Q: What does HSE06 give for In-site Mo (Mo_In) in bixbyite In2O3 (charge +2, spin 1/2, on the In site with 6 O at a mean 2.19 Å, about C2 symmetry, nucleus: In with 6 O at 2.10 to 2.44 Å, 3.44 Å from the atom with the most spin, mean of 2 alike) (remark: the isotropic part lacks core polarization)?
A: The A_iso(¹¹⁵In) is 33.0 MHz and the axial component of the ¹¹⁵In hyperfine tensor, (A∥ − a_iso)/2 is 0.58 MHz.